Calculated properties

At the r²SCAN level, a free-standing (110) slab, 1.12 nm thick, of cubic molybdenum (Mo) (Im$\bar{3}$m) (5 atomic layers, with 7.1 Cl atoms/nm² adsorbed in an ordered layer on the top face) (remark: this method missed its lab check on elements' work functions) shows a work function Φ averaged over both faces of 4.56 eV.
At the rev-vdW-DF2 level, N(CH$_3$)$_2$ adlayer on the Si-terminated NbSi$_2$ (10$\bar{1}$2) facet (1.53 nm² cell) shows a WF at 0.7 per nm² of 4.46 eV, a mean Bader partial charge summed over each adsorbate, at 0.7 adsorbates per square nanometer of -0.72 e, a WF at 2.0 per nm² of 3.68 eV, a mean Bader partial charge summed over each adsorbate, at 2.0 adsorbates per square nanometer of -0.75 e, a WF at 3.3 per nm² of 3.50 eV and a mean Bader partial charge summed over each adsorbate, at 3.3 adsorbates per square nanometer of -0.75 e.
According to rev-vdW-DF2, layer of F adatoms on the (111) surface of NiSi with mixed Ni-Si termination (1.16 nm² cell) has a WF at 0.9 per nm² of 5.10 eV, a mean Bader partial charge summed over each adsorbate, at 0.9 adsorbates per square nanometer of -0.86 e, a WF at 2.6 per nm² of 5.47 eV, a mean Bader partial charge summed over each adsorbate, at 2.6 adsorbates per square nanometer of -0.86 e, a WF at 5.2 per nm² of 6.00 eV and a mean Bader partial charge summed over each adsorbate, at 5.2 adsorbates per square nanometer of -0.86 e.
At the rev-vdW-DF2 level, an adlayer of SiF on Si-terminated CoSi2(111) (1.12 nm² cell) (remark: the surface itself rearranges; at best metastable in rev-vdW-DF2) shows a WF at 13.5 per nm² of 6.60 eV and a mean Bader partial charge summed over each adsorbate, at 13.5 adsorbates per square nanometer of 0.08 e.
According to r²SCAN+rVV10, a pseudomorphic V overlayer on Pt(111) (1 monolayer) (remark: the slab's magnetism may be an artefact) has a work function, φ of 4.42 eV, a closest film–substrate contact to Pt, first film layer of 2.58 Å, a q$_{Bader}$ per atom (first layer) of 0.52 e, a top-layer spin magnetic moment per atom (Hirshfeld, absolute value) of 1.47 μ_B and a d-band center of the topmost atomic layer (E$_F$ = 0) of 0.32 eV.
At the rev-vdW-DF2 level, N adlayer on the Al-terminated Al$_3$Ti(110) surface (1.4 nm² cell) (remark: lies above a mixture of thinner and denser layers in rev-vdW-DF2) shows a WF at 2.1 per nm² of 4.24 eV and a WF at 4.3 per nm² of 4.28 eV.
According to r²SCAN+rVV10, pseudomorphic Re on Ag(111) (3 monolayers) has a work function, φ of 4.85 eV, a closest film–substrate contact to Ag, first film layer of 2.88 Å, a q$_{Bader}$ per atom (first layer) of 0.00 e, a top-layer spin magnetic moment per atom (Hirshfeld, absolute value) of 0.00 μ_B and a d-band center of the topmost atomic layer (E$_F$ = 0) of -0.44 eV.
According to rev-vdW-DF2, an adlayer of N(CH3)2 on Si-terminated hexagonal MoSi2(10-11) (1.07 nm² cell) (remark: the surface itself rearranges) has a WF at 6.6 per nm² of 3.21 eV and a mean Bader partial charge summed over each adsorbate, at 6.6 adsorbates per square nanometer of -0.77 e.
At the r²SCAN level, a free-standing wire, 0.46 nm across and running along [10$\bar{1}$0], of hexagonal tungsten monocarbide (WC) (P$\bar{6}$m2) (8 atoms per repeat, as W4C4) (remark: this method missed its lab check on elements' work functions; partly reconstructed from the ideal cut; counted from a Fermi level inside its gap) shows an electron work function of 5.06 eV.
At the r²SCAN+rVV10 level, a full inhibitor layer of N,N-dimethylaniline (bound by PhNMe2 → C8H10N* + ½ H2) on bare Ru(0001) surface (1.57 nm² cell, 1.9 molecules per nm²) shows a work function φ of 2.98 eV.
According to RPBE//r²SCAN+rVV10, F-covered RuAl(110) at a coverage of 1.0 F atoms/nm², starting from the clean surface (1.00 nm² cell) (remark: r2SCAN+rVV10 missed its lab check on level shifts; r2SCAN+rVV10's magnetism here may be an artefact) has an E$_{vac}$ − E$_F$ of 4.72 eV and a ΔΦ relative to the unmodified surface of 0.13 eV.
At the RPBE on rescaled r²SCAN geometries level, a free-standing 0.76 nm thick (10-10) film of TaN (P-6m2) (6 atomic layers, unlike faces with the top one Ta-terminated) (remark: this method missed its lab check on elements' work functions) shows a work function Φ averaged over both faces of 5.12 eV.
According to rev-vdW-DF2, an adlayer of CH3 on Rh(111) (1.01 nm² cell) has a WF at 1.0 per nm² of 5.04 eV, a mean Bader partial charge summed over each adsorbate, at 1.0 adsorbates per square nanometer of -0.19 e, a WF at 3.0 per nm² of 4.38 eV, a mean Bader partial charge summed over each adsorbate, at 3.0 adsorbates per square nanometer of -0.22 e, a WF at 6.0 per nm² of 4.39 eV and a mean Bader partial charge summed over each adsorbate, at 6.0 adsorbates per square nanometer of -0.20 e.
At the r²SCAN level, a free-standing wire, 0.45 nm across and running along [111], of cubic rhodium monosilicide (RhSi) (P2$_1$3) (10 atoms per repeat, as Rh5Si5) (remark: this method missed its lab check on elements' work functions; partly reconstructed from the ideal cut) shows an electron work function of 4.46 eV.
At the rev-vdW-DF2 level, RhAl(110) slab with Al/Rh termination and an AlCl adsorbate layer (1.01 nm² cell) shows a WF at 7.9 per nm² of 4.87 eV, a mean Bader partial charge summed over each adsorbate, at 7.9 adsorbates per square nanometer of 0.99 e and a WF at 8.9 per nm² of 4.80 eV.
At the RPBE//r²SCAN+rVV10 level, initially bare Al(100), after adsorbing 3.1 F per nm² (1.27 nm² cell) (remark: a rebuilt layer, which a real surface needn't reach; r2SCAN+rVV10 missed its lab check on level shifts) shows an E$_{vac}$ − E$_F$ of 4.41 eV and a ΔΦ relative to the unmodified surface of 0.18 eV.
At the PBEsol on rescaled r²SCAN geometries level, a free-standing (10$\bar{1}$0) slab, 1.12 nm thick, of hexagonal molybdenum monophosphide (MoP) (P$\bar{6}$m2) (8 atomic layers, unlike faces with the top one P-terminated, with 9.7 H atoms/nm² adsorbed in an ordered layer on the top face) (remark: this method missed its lab check on elements' work functions) shows a work function Φ averaged over both faces of 4.26 eV.
According to rev-vdW-DF2, Nb adatom on free-standing O-doped 1H-TaS$_2$ monolayer (one upper-face S replaced by O) (where it lands from above, in a periodic sheet of 48 atoms) has an E$_{vac}$ − E$_F$ on the atom's side of 5.36 eV.
According to PBEsol on rescaled r²SCAN geometries, a free-standing (110) slab, 4.05 nm thick, of cubic copper (Cu) (Fm$\bar{3}$m) (32 atomic layers) (remark: this method missed its lab check on elements' work functions) has an electron work function of 4.47 eV.
At the r²SCAN+rVV10 level, a pseudomorphic Re overlayer on Rh(100) (3 monolayers) shows a work function, φ of 4.86 eV, a closest film–substrate contact to Rh, first film layer of 2.67 Å, a q$_{Bader}$ per atom (first layer) of 0.22 e, a top-layer spin magnetic moment per atom (Hirshfeld, absolute value) of 0.00 μ_B and a d-band center of the topmost atomic layer (E$_F$ = 0) of -0.83 eV.
According to r²SCAN+rVV10, a pseudomorphic Mo overlayer on Fe(100) (3 monolayers) has a work function, φ of 4.42 eV, a closest film–substrate contact to Fe, first film layer of 2.56 Å, a q$_{Bader}$ per atom (first layer) of 0.11 e, a top-layer spin magnetic moment per atom (Hirshfeld, absolute value) of 0.04 μ_B and a d-band center of the topmost atomic layer (E$_F$ = 0) of -0.13 eV.
According to rev-vdW-DF2, NiAl(110) slab with Al/Ni termination and a NH$_2$ adsorbate layer (0.94 nm² cell) (remark: the surface itself rearranges; at best metastable in rev-vdW-DF2; may be far too high, as forms that rebuild the surface were set aside) has a WF at 13.8 per nm² of 2.92 eV and a mean Bader partial charge summed over each adsorbate, at 13.8 adsorbates per square nanometer of -0.71 e.
According to rev-vdW-DF2, an adlayer of C2H5 on Co(0001) (0.85 nm² cell) has a WF at 1.2 per nm² of 4.42 eV, a mean Bader partial charge summed over each adsorbate, at 1.2 adsorbates per square nanometer of -0.31 e, a WF at 2.4 per nm² of 4.16 eV, a mean Bader partial charge summed over each adsorbate, at 2.4 adsorbates per square nanometer of -0.35 e, a WF at 3.5 per nm² of 3.85 eV and a mean Bader partial charge summed over each adsorbate, at 3.5 adsorbates per square nanometer of -0.36 e.
According to r²SCAN, a free-standing (110) slab, 0.64 nm thick, of cubic AlIr (Pm$\bar{3}$m) (3 atomic layers) (remark: this method missed its lab check on elements' work functions) has an electron work function of 5.10 eV.
At the r²SCAN+rVV10 level, a pseudomorphic Mo overlayer on Re(0001) (1 monolayer) shows a work function, φ of 5.15 eV, a closest film–substrate contact to Re, first film layer of 2.76 Å, a q$_{Bader}$ per atom (first layer) of 0.13 e, a top-layer spin magnetic moment per atom (Hirshfeld, absolute value) of 0.00 μ_B and a d-band center of the topmost atomic layer (E$_F$ = 0) of 0.09 eV.
According to rev-vdW-DF2, SiH-covered Sc/Si-terminated ScSi(010) (c < a < b setting) (1.16 nm² cell) (remark: the program warned about an electronic state) has a WF at 12.0 per nm² of 3.96 eV, a mean Bader partial charge summed over each adsorbate, at 12.0 adsorbates per square nanometer of -0.26 e, a WF at 13.8 per nm² of 4.05 eV and a mean Bader partial charge summed over each adsorbate, at 13.8 adsorbates per square nanometer of -0.24 e.
According to r²SCAN+rVV10, one In atom on a free-standing octahedral (1T) TiS$_2$ monolayer missing one S atom from its upper face (where it lands from above, in a periodic sheet of 47 atoms) has an E$_{vac}$ − E$_F$ on the atom's side of 5.21 eV.
At the r²SCAN+rVV10 level, pseudomorphic Ta on Re(0001) (1 monolayer) shows a work function, φ of 5.25 eV, a closest film–substrate contact to Re, first film layer of 2.73 Å, a q$_{Bader}$ per atom (first layer) of 0.26 e, a top-layer spin magnetic moment per atom (Hirshfeld, absolute value) of 0.00 μ_B and a d-band center of the topmost atomic layer (E$_F$ = 0) of 0.92 eV.
According to PBEsol on rescaled r²SCAN geometries, a free-standing wire, 1.3 nm across and running along [100], of cubic scandium trialuminide (Al$_3$Sc) (Pm$\bar{3}$m) (32 atoms per repeat, as Al24Sc8) (remark: this method missed its lab check on elements' work functions) has an electron work function of 3.87 eV.
At the rev-vdW-DF2 level, an adlayer of atomic Mo on Mo/N-terminated β-Mo2N(001) (1.08 nm² cell) (remark: the surface itself rearranges; lies above a mixture of thinner and denser layers in rev-vdW-DF2) shows a WF at 7.4 per nm² of 4.52 eV and a mean Bader partial charge summed over each adsorbate, at 7.4 adsorbates per square nanometer of 0.11 e.
At the r²SCAN level, a free-standing (111) slab, 0.71 nm thick, of cubic elemental silver (Ag) (Fm$\bar{3}$m) (3 atomic layers) (remark: this method missed its lab check on elements' work functions) shows an electron work function of 4.48 eV.
At the rev-vdW-DF2 level, an adlayer of MeCp on Si-terminated PtSi(011) (axes b < a < c) (1.58 nm² cell) shows a WF at 2.5 per nm² of 3.85 eV, a mean Bader partial charge summed over each adsorbate, at 2.5 adsorbates per square nanometer of -1.18 e, a WF at 3.2 per nm² of 3.83 eV, a mean Bader partial charge summed over each adsorbate, at 3.2 adsorbates per square nanometer of -0.94 e, a WF at 5.1 per nm² of 3.97 eV and a mean Bader partial charge summed over each adsorbate, at 5.1 adsorbates per square nanometer of -0.61 e.